First-principles data

| crystal | case | theory | remark | ¹¹⁵In C_Q [MHz] |
|---|---|---|---|---|
| a-InGaZnO4 (low density, 5.24 g/cc) | In atom (bonded to 5 O at 2.09 to 2.21 Å), quenched, defect-free, sample ID 5 | LAK on r2SCAN geometries | such values missed their lab check, which had only other elements; a learned potential made the glass | 182 |